The (0 0 1) facet of lanthanum diarsenide (space group No. 14) (20.3 Å thick film) was studied in HSE06, where its E_vac − E_VBM equals 3.80 eV.
Within PBEsol, the (1 0 0) facet of HfSn2GeO8 (space group No. 65) (9.9 Å thick film) is found to have an E_vac − E_VBM of 7.01 eV.
The (010) surface of LaO2 (space group C2/m) (8.2 Å film) was studied in MVS, where its E_vac − E_VBM equals 3.76 eV.
The (0 1 0) facet of HfSnO4 (space group No. 13) (11.5 Å thick film) was studied in HISS, where its E_vac − E_VBM equals 8.84 eV.
Within SCAN+rVV10, the (11-20) facet of ordered Mg0.25Hg0.25Zn0.5Te (space group No. 156) (11.0 Å thick film) is found to have an E_vac − E_VBM of 5.33 eV.
Within HSE06, the (10-10) surface of Li3LaAs2 (space group P-3m1) (11.2 Å film) is found to have an E_vac − E_VBM of 4.22 eV.
In the lab, SnS (Pnma) shows an ionisation energy of 4.71 eV (single crystal, 300 K, XPS). The (0 1 0) facet of tin monosulfide (space group No. 19) (14.8 Å thick film) was studied in HSE06, where its E_vac − E_VBM equals 5.31 eV.
The (0001) facet of MgMn2F6 (space group No. 148) (10.1 Å thick film) was studied in PBEsol, where its E_vac − E_VBM equals 5.79 eV.
Within WC, the (0 1 0) facet of Pb3S2Se (space group No. 11) (8.4 Å thick film) is found to have an E_vac − E_VBM of 4.49 eV.
Within r2SCAN, the (10-10) facet of SrCa2Te3 (space group No. 164) (11.8 Å thick film) is found to have an E_vac − E_VBM of 3.81 eV.
The (11-20) surface of Pb2SnSeTe2 (space group P3m1) (8.9 Å film) was studied in PBEsol, where its E_vac − E_VBM equals 4.64 eV.
Within PBEsol, the (11-20) surface of SrAuBi (space group P63mc) (7.2 Å film) is found to have an E_vac − E_VBM of 3.74 eV.
The (0 1 0) facet of potassium pentaselenide (space group No. 12) (12.4 Å thick film) was studied in r2SCAN, where its E_vac − E_VBM equals 4.59 eV.
A sheet of AlSCl (space group P3m1) (1 layer) was studied in rev-vdW-DF2 (remark: doubtful), where its E_vac − E_VBM equals 7.91 eV.
The (11-20) facet of ordered Cd0.6Hg0.4Se0.2Te0.8 (space group No. 160) (9.1 Å thick film) was studied in r2SCAN, where its E_vac − E_VBM equals 5.44 eV.
Within PBEsol, the (11-20) facet of NaIBr2 (space group No. 194) (4.6 Å thick film) is found to have an E_vac − E_VBM of 6.45 eV.
The (11-20) surface of Rb5AgAs2 (space group R-3m) (8.9 Å film) was studied in r2SCAN, where its E_vac − E_VBM equals 2.41 eV.
The (1 0 0) facet of ordered PbSe0.5Te0.5 (space group No. 129) (8.9 Å thick film) was studied in PBEsol, where its E_vac − E_VBM equals 4.65 eV.
A 2D form of Pb4O2SBr2 (space group No. 12) (1L) was studied in r2SCAN+rVV10, where its E_vac − E_VBM equals 5.65 eV.
Within r2SCAN+rVV10, N substituting for Se (site 3 of 3) in a sheet of In8Te2Se3S3 (1 in 6) (remark: doubtful) is found to have an E_vac − E_VBM of 5.59 eV.
Within HISS+SOC, the (11-20) facet of ordered Mg0.25Hg0.75S0.75Se0.25 (space group No. 160) (8.3 Å thick film) is found to have an E_vac − E_VBM of 6.50 eV.
A sheet of CaTlTeI (space group R3m) (1 layer) was studied in rVV10 (remark: doubtful), where its E_vac − E_VBM equals 6.04 eV.
Within PBEsol+SOC, the (10-10) facet of CsVMo2O8 (space group No. 164) (4.9 Å thick film) is found to have an E_vac − E_VBM of 5.30 eV.
The (0 1 0) facet of SnBiSe3 (space group No. 11) (8.1 Å thick film) was studied in HSE06, where its E_vac − E_VBM equals 5.38 eV.
Within HSE06, the (100) surface of Fr5AuBr4 (space group I4/mmm) (5.2 Å film) is found to have an E_vac − E_VBM of 4.73 eV.
Experiment gives InP (F-43m) an ionisation energy of 5.7 eV (photoemission threshold). Within HSE06, the (001) surface of InP (space group P42/mnm) (14.6 Å film) is found to have an E_vac − E_VBM of 5.54 eV.
Measurements on TiO2 (phase not stated) find an ionisation energy of 7.3 eV. Within PBEsol, the (010) surface of baddeleyite-type TiO2 (space group P21/c) (7.3 Å film) is found to have an E_vac − E_VBM of 5.72 eV.
The (1 1 0) facet of Rb2KCoH6 (space group No. 225) (11.7 Å thick film) was studied in LDA, where its E_vac − E_VBM equals 2.94 eV.
Within sX-LDA, the (1 0 0) facet of BeZn4S5 (space group No. 119) (7.4 Å thick film) is found to have an E_vac − E_VBM of 6.85 eV.
The (010) surface of CdZn2Se3 (space group Cc) (12.3 Å film) was studied in PBEsol, where its E_vac − E_VBM equals 5.63 eV.
The (1 0 0) facet of LuCuO3 (space group No. 62) (12.2 Å thick film) was studied in r2SCAN, where its E_vac − E_VBM equals 6.22 eV.
Within HSE12, the (11-20) facet of ordered Sc0.5Al0.5N (space group No. 156) (5.0 Å thick film) is found to have an E_vac − E_VBM of 5.09 eV.